Simulation summary

PBEsol on HSE06 geometries predicts that a nearest-neighbor V<sub>Al</sub>–Y<sub>Al</sub> pair in aluminum nitride (charge 0, spin 3/2, about Cs symmetry, nucleus: Al with 4 N at 1.87 to 1.89 Å, 1.87 Å from the atom with the most spin, mean of 2 alike) has a ²⁷Al quadrupolar coupling constant of -3.24 MHz and a N↑ − N↓ in the atom's Voronoi cell of 0.002 electrons.

r2SCAN on HSE06 geometries gives a nearest-neighbor V<sub>O</sub>–La<sub>Al</sub> pair in corundum (aluminum oxide) (charge -1, spin 1/2, about C1 symmetry, nucleus: Al with 5 O at 1.85 to 2.08 Å, 2.85 Å from the atom with the most spin) a ²⁷Al quadrupolar coupling constant of -12.1 MHz and a N↑ − N↓ in the atom's Voronoi cell of 0.091 electrons.